r2SCAN predicts that hexagonal AgGeSc (112̄0) (P6̄m2) (t_film = 10.8 Å) has a density of states within about 0.2 eV of the Fermi energy of 0.458 states/eV per atom.

PET-OMat-S (machine-learned potential) predicts that cubic La₂PdRu (Fm3̄m) has a volume per atom of 23.7 Å^3/atom.

SOGGA predicts that CaInClBr2 (Cmcm) has a harmonic average of the effective mass of holes over crystal directions of 1.359 m0.

PBEsol gives orthorhombic ordered BaYSb₀.₂₅As₀.₇₅ (Amm2) a volume per atom of 30.9 Å^3/atom.